{"formula": "Mg6GeTe8", "sg": "P-42m", "xc": "r2SCAN+rVV10", "cell volume per atom [Å³/atom]": 34}
{"formula": "rhombohedral AlSi₄C₄N", "sg": "R3m", "xc": "r2SCAN+rVV10", "cell volume per atom [Å³/atom]": 10}